titanium chromium sulfide (TiCrS<sub>4</sub>) (P2/m)
functional: rev-vdW-DF2
total magnetic moment per atom: 0.35 μ_B/atom

ordered In<sub>0.5</sub>Ga<sub>0.5</sub>S (R3m), atomically thin sheet, 2 layers
functional: r2SCAN+D3(BJ)
remark: doubtful
electron affinity χ: 4.08 eV